Computed values

crystal & case & functional & remark & result \\
\hline
bare β-Si3N4(0001) & surface Si atom (bonded to 3 N, and to Cl of the adsorbate; 0.3 Å below the adsorbate-free surface's top heavy atom; one of 3 alike) beside intact adsorbed ZrCl4, coverage 0.67 per nm² & r²SCAN+rVV10 & the surface is metastable, as it has a lower form & shortest bond length Si-N 1.69 Å; longest bond length Si-N 1.76 Å; bond length Si-Cl (to the adsorbate) 2.08 Å \\
amorphous SiO2 with 4.1 OH per nm² & Si atom (in C5H15N2Si; bonded to 2 N and C, and to O of the surface) of the adsorbed product of the step O-H* + SiMe2(NMe2)2 → O-SiMe(NMe2)2* + CH4, coverage 0.69 per nm² & r²SCAN+rVV10 & one small patch, and a learned potential made the glass; the surface is metastable, as it has a lower form; the product may have lower forms & shortest bond length Si-N 1.70 Å; longest bond length Si-N 1.76 Å; bond length Si-C 1.85 Å; bond length Si-O (to the surface) 1.64 Å; height above the adsorbate-free surface's top heavy atom 0.7 Å \\